First-principles data

formula; system; functional; remark; result
hydroxylated wurtzite ZnO(0001), with 5.6 bridging OH per nm²; "surface O atom (bonded to Zn, and to Si of the adsorbate; accepting an H bond from O; 0.6 Å above the adsorbate-free surface's top heavy atom) beside reacted SiHCl3 (split into Cl2HSi (on O) and Cl (on Zn)), coverage 0.92 per nm²"; r2SCAN ΔSCF on r2SCAN+rVV10 geometries; "its lab check passed, but had no case like this; the slab has an unscreened polarization field; other products may be lower"; ΔBE_final(O 1s) vs. substrate peak 0.93 eV
amorphous HfO2 on amorphous SiO2; "O atom (bonded to 3 Hf at 2.00 to 2.29 Å; 2.4 Å from the defect's centre; 1.7 Å into the amorphous HfO2 from the interface) at interstitial H (charge -1; 0.4 Å into the amorphous SiO2 from the interface) in a stack"; PBEsol ΔSCF on HSE06 geometries; "atoms' shifts narrowly missed their lab check; one small model of the interface; includes a wider rearrangement of the stack"; final-state term of ΔEB(O 1s) relative to the same atom in the defect-free model -0.51 eV